First-principles data

corundum (Al2O3), defect pair of N incorporated on the O sublattice and C incorporated on the Al sublattice, charge -1, spin 1/2, about C1 symmetry, nucleus: N with 1 C at 1.38 Å and 3 Al at 1.90 to 2.01 Å, part of the defect, 1.38 Å from the atom with the most spin by HSE06 (remark: this charge is never the stable one) → net p spin on the atom (in its PAW sphere) 0.049 electrons
monoclinic HfO2 (space group P2_1/c), W incorporated on the Hf sublattice, charge -1, spin 3/2, about C1 symmetry, nucleus: O with 3 Hf at 2.12 to 2.26 Å and 1 W at 2.22 Å, 2.22 Å from the atom with the most spin by HSE06 → net p spin on the atom (in its PAW sphere) 0.018 electrons
β-Si3N4 (space group P6_3/m), N vacancy, charge -2, spin 1/2, on the N site with 3 Si at a mean 1.74 Å, about Cs symmetry, nucleus: N with 3 Si at 1.73 to 1.74 Å, 3.4 Å from the atom with the most spin, mean of 2 alike by HSE06 → net p spin on the atom (in its PAW sphere) 0.006 electrons
alpha-quartz SiO2 (space group P3221), Ge on Si's site next to interstitial H, charge 0, spin 1/2, about C1 symmetry, nucleus: O with 1 Si at 1.62 Å and 1 Ge at 1.80 Å, 1.8 Å from the atom with the most spin by HSE06 (remark: this charge is never the stable one) → net p spin on the atom (in its PAW sphere) 0.089 electrons
C-type Y2O3, defect pair of an O vacancy and an O vacancy, charge +1, spin 1/2, about C2 symmetry, nucleus: O with 4 Y at 2.24 to 2.32 Å, 4.5 Å from the atom with the most spin, mean of 2 alike by HSE06 → net p spin on the atom (in its PAW sphere) 0.006 electrons
wurtzite GaN (space group P6_3mc), defect pair of a F interstitial and a Ga vacancy, charge -1, spin 1/2, about C1 symmetry, nucleus: N with 3 Ga at 1.91 to 1.93 Å, with the most spin by HSE06 → net p spin on the atom (in its PAW sphere) 0.551 electrons
InGaZnO4 (space group P2/m), defect pair of an O self-interstitial and Hf incorporated on the In sublattice, Ga and Zn ordered in rows, charge 0, spin 1/2, on the In site with 6 O at a mean 2.19 Å, about Cs symmetry, nucleus: O with 1 O at 2.02 Å, 1 Zn at 2.07 Å, 1 Hf at 2.08 Å and 1 In at 2.08 Å, part of the defect and with the most spin, mean of 2 alike by HSE06 (remark: this charge is never the stable one) → net p spin on the atom (in its PAW sphere) 0.429 electrons
wurtzite AlN (space group P63mc), O on N's site next to a vacancy of Al, charge -1, spin 1/2, about C1 symmetry, nucleus: N with 3 Al at 1.80 Å, 3.45 Å from the atom with the most spin by HSE06 → net p spin on the atom (in its PAW sphere) 0.034 electrons
wurtzite ZnO, Au incorporated on the Zn sublattice, charge +2, spin 1/2, about Cs symmetry, nucleus: O with 3 Zn at 2.01 to 2.03 Å and 1 Au at 2.31 Å, with the most spin by HSE06 → net p spin on the atom (in its PAW sphere) 0.484 electrons
ordered Hf0.5Zr0.5O2 (space group Pc), Zr vacancy, polar orthorhombic phase, Hf and Zr in alternate (001) planes, charge -3, spin 1/2, about C1 symmetry, nucleus: O with 1 Hf at 2.12 Å, 1 Zr at 2.13 Å and 1 O at 2.20 Å, with the most spin by HSE06 (remark: this charge is never the stable one) → net p spin on the atom (in its PAW sphere) 0.666 electrons
anatase TiO2 (space group I41/amd), Al on Ti's site, charge 0, spin 1/2, about Cs symmetry, nucleus: O with 2 Ti at 1.88 to 2.00 Å and 1 Al at 1.89 Å, 2.65 Å from the atom with the most spin, mean of 2 alike by HSE06 (remark: a lower, rearranged state exists) → net p spin on the atom (in its PAW sphere) 0.030 electrons
β-Ga2O3 (space group C2/m), N on O's site next to a vacancy of O, charge +2, spin 1/2, on the O site with 4 Ga at a mean 2.01 Å and the O site with 3 Ga at a mean 1.87 Å, about C1 symmetry, nucleus: O with 3 Ga at 1.82 to 1.99 Å, 2.57 Å from the atom with the most spin by HSE06 → net p spin on the atom (in its PAW sphere) 0.050 electrons
cubic In2O3, defect pair of N incorporated on the O sublattice and N incorporated on the O sublattice, charge +1, spin 1/2, about C2 symmetry, nucleus: N with 1 N at 1.40 Å and 3 In at 2.22 to 2.30 Å, part of the defect and with the most spin, mean of 2 alike by HSE06 → net p spin on the atom (in its PAW sphere) 0.294 electrons
4H-SiC (space group P63mc), interstitial F next to interstitial O, 4H polytype, charge 0, spin 1/2, about Cs symmetry, nucleus: O with 1 C at 1.40 Å and 2 Si at 1.75 to 1.76 Å, part of the defect, 1.4 Å from the atom with the most spin by HSE06 (remark: this charge is never the stable one) → net p spin on the atom (in its PAW sphere) 0.034 electrons
alpha-quartz GeO2, H interstitial, charge 0, spin 1/2, about C1 symmetry, nucleus: O with 2 Ge at 1.73 to 1.79 Å, 1.79 Å from the atom with the most spin by HSE06 (remark: this charge is never the stable one) → net p spin on the atom (in its PAW sphere) 0.029 electrons
zircon-type HfSiO4, Al incorporated on the Si sublattice, charge 0, spin 1/2, about Cs symmetry, nucleus: O with 1 Si at 1.63 Å and 2 Hf at 2.11 to 2.30 Å, 2.79 Å from the atom with the most spin, mean of 2 alike by HSE06 (remark: a lower, rearranged state exists) → net p spin on the atom (in its PAW sphere) 0.025 electrons